DFT results

We ran HSE06+D3 on AlSeCl (space group P-1) and found that its highest Γ-point phonon frequency of the simulation cell is 566.1 cm⁻¹.
When ZrS2 (space group P63mc) is calculated with rev-vdW-DF2, the highest Γ-point phonon frequency of the simulation cell is 341.4 cm⁻¹.
When Sr2La2Ag2Se3S3 (space group Cm) is calculated with r2SCAN, the highest Γ-point phonon frequency of the simulation cell is 282.4 cm⁻¹ and the mixing energy relative to SrLaAgSe₃ and SrLaAgS₃ in the C2/m structure is 17.56 meV/atom.
When monoclinic Mg₅CdS₆ (space group Cm) is calculated with r2SCAN, the highest Γ-point phonon frequency of the simulation cell is 349.0 cm⁻¹ and the mixing energy relative to CdS and MgS in the F4̄3m structure is -0.285 meV/atom.
When Pb4O2F2IBr (space group Cmm2) is calculated with HSE06, the highest Γ-point phonon frequency of the simulation cell is 432.5 cm⁻¹ and the mixing energy relative to Pb₂OFI and Pb₂OFBr in the Cmme structure is 3.423 meV/atom.
When delta-TiCu (space group P4/mmm) is calculated with HSE06, the highest Γ-point phonon frequency of the simulation cell is 282.8 cm⁻¹.
When orthorhombic SnTe (tin monotelluride) (space group Pnma) is calculated with r2SCAN, the highest Γ-point phonon frequency of the simulation cell is 145.3 cm⁻¹.
We ran HSE06 on monoclinic Mg₂Hg₄Se₅S (space group Cm) and found that its highest Γ-point phonon frequency of the simulation cell is 333.9 cm⁻¹ and its mixing energy relative to MgHg₂S₃ and MgHg₂Se₃ in the Cmc21 structure is -4.099 meV/atom.
We ran HSE06 on Fr2K2OBrCl (space group I4mm) and found that its highest Γ-point phonon frequency of the simulation cell is 245.9 cm⁻¹ and its mixing energy relative to Fr₂K₂OBr₂ and Fr₂K₂OCl₂ in the I4/mmm structure is 1.295 meV/atom.
We ran PBEsol on orthorhombic Ba₂S₃ (space group Cmc2₁) and found that its highest Γ-point phonon frequency of the simulation cell is 401.5 cm⁻¹.
We ran PET-MAD-S 1.6 (machine-learned potential) on ScCdSn (space group Cmcm) and found that its highest Γ-point phonon frequency of the simulation cell is 233.2 cm⁻¹.
When MoW3O12 (space group P1) is calculated with PBEsol, the highest Γ-point phonon frequency of the simulation cell is 1052 cm⁻¹ and the mixing energy relative to WO₃ and MoO₃ in the P21/c structure is 2.640 meV/atom.